{"formula": "CNb", "sg": "No. 225", "case": "boron trapped by the niobium vacancy, B next to 3 C, including the vacancy's formation, B taken from B2H6 with release of H2, removed Nb referred to the pure element", "xc": "r2SCAN+rVV10 on rescaled r2SCAN geometries", "remark": "not checked against measurements; the defect's cell may have distorted, which slightly raises its energy", "solution energy without ZPE correction [eV]": 4.70, "ZPE-corrected solution energy (ZPE from r2SCAN) [eV]": 4.37}
{"formula": "reaction 5 Ni(CH2CHCH2)Cp(g) + 8 AlCl3(g) + 29/2 H2(g) → Ni5Al3(s) + 5 AlCp(g) + 5 C2H2(g) + 5 CH4(g) + 24 HCl(g)", "xc": "rev-vdW-DF2", "remark": "this method missed its lab check, putting depositions too far uphill", "electronic energy of reaction [eV]": 26.56, "reaction Gibbs energy at 200 °C with all gaseous species at partial pressures of 1 bar [eV]": 18.20, "reaction Gibbs energy at 300 °C with all gaseous species at partial pressures of 1 bar [eV]": 16.46, "reaction Gibbs energy at 400 °C with all gaseous species at partial pressures of 1 bar [eV]": 14.76}